| Compound | Symmetry | Case | measured | Theory | Remark | Surface formation energy [J/m²] |
|---|---|---|---|---|---|---|
| Zn₃Cd₃TeS₂Se₃ | P31m, trigonal | (101̄0) slab, 12.6 Å thick | - | PET-OMAD-S (machine-learned potential) | - | 0.32 |
| scandium sesquioxide | C2/m, monoclinic | (1 0 0) slab, 11.3 Å thick | - | DFT (PBEsol) | - | 1.02 |
| delafossite AgAlO2 | R-3m | (11-20) surface, 4.3 Å film | - | DFT (PBEsol) | - | 1.48 |
| Ag₃Sb (silver antimonide) | Pmmn, orthorhombic | (1 0 0) slab, 7.2 Å thick | - | PET-OMat-S (machine-learned potential) | - | 0.45 |
| Ti₄CN | Cmmm, orthorhombic | (1 0 0) slab, 14.1 Å thick | - | DFT (PBE) | - | 2.57 |
| Zn2SSe | R3m | (11-20) surface, 7.8 Å film | - | DFT (LDA) | doubtful: it includes the strain energy of another functional's geometry | 0.64 |
| iron palladium | R3̄m, rhombohedral | (101̄0) slab, 6.3 Å thick | - | MACE-MPA-0 (machine-learned potential) | - | 1.58 |
| TiWTaC₃ (titanium tungsten tantalum carbide) | P3m1, trigonal | (112̄0) slab, 6.2 Å thick | - | DFT (PBEsol) | - | 3.38 |
| Co-Ru compound CoRu | P4/mmm, tetragonal | (1 1 0) slab, 3.6 Å thick | - | DFT (PBE) | doubtful: it includes the strain energy of another functional's geometry | 2.89 |
| brookite TiO2 | Pbca | (010) surface, 13.8 Å film | TiO2 (brookite, Pbca): mean surface energy 1 J/m² (calorimetry) | DFT (PBEsol) | - | 1.02 |
| SnGeSe₂ | Cmc2₁, orthorhombic | (1 1 0) slab, 4.2 Å thick | - | DFT (r2SCAN) | - | 0.13 |
| W₂MoSi₆ (tungsten molybdenum silicide) | C222, orthorhombic | (0 0 1) slab, 6.6 Å thick | - | AM05 | doubtful: it includes the strain energy of another functional's geometry | 2.46 |
| ZnCoAsBr | R3m, rhombohedral | (112̄0) slab, 3.5 Å thick | - | RPBE | doubtful: it includes the strain energy of another functional's geometry | 0.13 |
| Au-Pd-Sn compound AuPdSn₂ | P3̄m1, trigonal | (112̄0) slab, 8.5 Å thick | - | PW91 | doubtful: it includes the strain energy of another functional's geometry | 0.77 |
| Al | Fm-3m | (110) surface, 8.5 Å film | Al (Fm-3m): mean surface energy 0.98 J/m² (crystal-vapor) | DFT (LDA) | doubtful: it includes the strain energy of another functional's geometry | 1.19 |
| In₄GaP₅ (indium gallium phosphide) | Imm2, orthorhombic | (1 0 0) slab, 8.2 Å thick | - | optB88-vdW | doubtful: it includes the strain energy of another functional's geometry | 0.78 |